First-principles data

Task: estimate the PET-MAD-S 1.6 (machine-learned potential) result for NiAs-type ScTe (P63/mmc) (+3% uniaxial strain along [11-20]) (remark: without LO-TO splitting).
Answer: highest zone-center phonon frequency 206 cm⁻¹

Q: What does PBEsol give for Ti2HfZn (I4/mmm) (remark: without LO-TO splitting)?
A: The highest zone-center phonon frequency is 266 cm⁻¹.